Computed values

HSE06@PBE gives InBN2 (P3m1) a calculated smallest direct gap of 1.915 eV.